Calculated properties

Compound; Space group; Functional; Modulus of rigidity (Hill average) [GPa]; VRH Young's modulus [GPa]; Elastic stiffness coefficient c11 [GPa]; Elastic stiffness coefficient c12 [GPa]; Elastic stiffness coefficient c13 [GPa]
MgHgSe2; P-4m2; PBEsol; 14.44; 39.44; 75.71; 31.80; 43.05